Simulation summary

compound; case; theory; remark; a_iso(¹¹⁹Sn) [MHz]; axial component b of the tin-119 hyperfine tensor (A∥ = A_iso + 2b) [MHz]
tetragonal rutile SnO₂; V_Sn defect, charge -1, spin 1/2, about C1 symmetry, nucleus: Sn with 6 O at 2.04 to 2.09 Å, 4.13 Å from the atom with the most spin; PBEsol on HSE06 geometries; "the state is in doubt; the isotropic part lacks core polarization"; 22.9; -2.16